First-principles data

crystal; space group; case; theory; remark; result
GeSi7; P-43m; -; SCAN; without LO-TO splitting; ω_max(Γ) 509 cm^-1
ordered In0.5Ga0.5P; #156; -1.5% biaxial strain parallel to (0001); GFN1-xTB (tight binding); -; wavenumber of the lowest-lying optical phonon at the Brillouin zone centre (negative if imaginary) 39.26 cm^-1
ZrWSn2S4; #187; ε_biax = +2.25% in the (0001) plane, all other strains zero; rev-vdW-DF2; -; "N(E) within ~0.2 eV of EF 0.360 states/eV per atom; ΔE vs. the undeformed cell 11.76 meV/atom; direction-averaged in-plane stress σip (positive for tension) 3.770 GPa"
Nb3Ta3Al2; Pmm2; on the lattice of Nb3Mo3Al2; rSCAN; -; calculated band gap 0.00 eV
Ga2Al3Sb5; Imm2; -1.5% biaxial strain in the (100) plane; HSE06@PBE; -; calculated band gap 1.23 eV
Sn2PtS2Se4; -; free-standing 2D crystal, ε_biax = +3.2% in plane; PBEsol; doubtful; E_vac − E_CBM 4.81 eV
MnIrAl2; #123; -; r2SCAN; doubtful: it includes the strain energy of another functional's geometry; formation enthalpy -0.62 eV atom⁻¹
ordered PbHf0.5Ti0.5O3; #225; -; PBE; doubtful; electron effective mass 0.81 mₑ